Simulation summary

a single Au adatom on Ti(0001) under 1.5% of biaxial tension by PBEsol → distance to the closest Ti atom at the energetically most favorable site 2.60 Å, adsorption height at the most stable site, measured from the clean surface's topmost atom 1.90 Å, absolute value of the Hirshfeld-projected spin moment on the adatom, most stable site 0.01 μ_B